Computed values

With r2SCAN + T-matrix and Boltzmann transport, we obtain for interstitial Fe in wurtzite ZnO [P63mc] (charge +2, 4 unpaired electrons, no free-carrier scattering, 1e20 defects/cm³, 300 K, relaxation-time approximation) (remark: this method missed its lab check on dopants that give free carriers; the defect's scattering is probably a little low; leaves out scattering by the defect's spin or reorientation) a vibrational frequency below which modes carry 50% of the phonon heat flux of 1.9 THz and a phonon mean free path (MFP) at which cumulative κ reaches 50% of the total of 82 nm.